[r2SCAN+rVV10, for the best-conducting or the mean polarisation] YHfNi (#129) (remark: above a zero of ε1 at 0.88 eV that is too damped to count): energy of the lowest-lying plasmon mode for the most conducting or the mean polarization = 13.63 eV
[DFT-r2SCAN] B2 TiZn (#221): ρ = 6.18 g/cm³, energy above the lowest-energy combination of other phases = 33 meV atom⁻¹, cohesive energy of the solid = 3.31 eV atom⁻¹, DOS at the Fermi level = 0.23 per eV per atom
[DFT-PBEsol] alpha-strontium metatantalate, temperature: 300: κL in the highest-conductivity direction (BTE, PBEsol, 300 K) = 7.75 W/m-K, PBEsol-BTE mean phonon thermal conductivity at room temperature neglecting phonon-isotope scattering = 4.96 W/m-K, four-phonon scattering fraction for heat-carrying phonons at room temperature (BTE, PBEsol) = 5.3 %, phonon mean free path at 50% cumulative lattice thermal conductivity at room temperature (BTE, PBEsol) = 19.8 nm, κL along a at room temperature (PBEsol, phonon BTE) = 3.57 W/m-K, lattice thermal conductivity along the b axis at room temperature from the Boltzmann transport equation with PBEsol = 7.75 W/m-K
[DFT-r2SCAN] ordered Mg1.5Zn0.5Au (#65): atomic volume = 17.4 Å^3/atom
[Ziman's formula (on r2SCAN's electron-phonon coupling, with PBEsol's spin-orbit correction)] La5SnTe4 (#87): relative increase in electron-phonon resistivity with temperature at room temperature in r²SCAN (spin-orbit correction included, if any) = 0.345 % per K
[DFT-r2SCAN] MnTi2S6 (#164), (0001) face: VBM depth below vacuum = 6.08 eV
[derived from AMSET without the carriers' screening of phonons (r2SCAN's bands fitted to HSE06's, with spin-orbit coupling), and from the phonons' Boltzmann equation (r2SCAN)] CaHfN2 (#166): peak n-type ZT at 600 K with the lattice thermal conductivity scaled from 300 K = 0.096
[G0W0 with the Bethe-Salpeter equation (from r2SCAN)] SrTa4O11 (#182) (remark: estimated for the indirect exciton, with the direct one at 4.98 eV): computed G0W0+BSE optical gap = 4.85 eV